Q: What does transition-state theory on r2SCAN+rVV10 give for H2 adsorbed on amorphous SiO₂ (4.1 OH per nm²) with Mo(NtBu)2(NMe2)2 chemisorbed at a surface O-H site as O-Mo(NtBu)2(NMe2)* after loss of one dimethylamine molecule (A = 1.45 nm², P = 10 Pa) (remark: not checked against measurements; one patch of a glass that a learned potential made; the slab has a lower form)?
A: The log10 of the equilibrium fractional coverage by the intact molecule at 250 °C, ignoring reactions is -7.6.